DFT results

[HSE06 hybrid DFT] rhombohedral MgLa₂GeO₆ (R3̄): calculated E_gap = 6.14 eV
[r2SCAN meta-GGA] triclinic Pt₂NiPdO₈ (P1̄) (remark: doubtful: it includes the strain energy of another functional's geometry): formation energy from the elements = -0.59 eV/atom